Calculated properties

Formula & Symmetry & Functional & Average volume per atom [A^3/atom] \\
\hline
Co₂FeSi & Fm3̄m & r²SCAN & 11.0 \\
Bi₄Mg₃Te₉ & C2/m & r2SCAN+rVV10 & 31.8 \\
HfFeP & Pnma & r²SCAN & 13.6 \\
AlGe8 & R-3m & r²SCAN & 22.8 \\
PdAu₁₉Tl₉PbSb₄P₁₆ & Pm & r²SCAN & 23.4 \\
Ca₁₃Bi₃Se₄I₉ & R3 & r²SCAN & 34.8 \\
Mg₁₃Zn₄O₁₇ & I4/m & HSE & 9.4 \\
AlZr₃Si₂Se₃ & P2₁/m & r²SCAN & 19.0 \\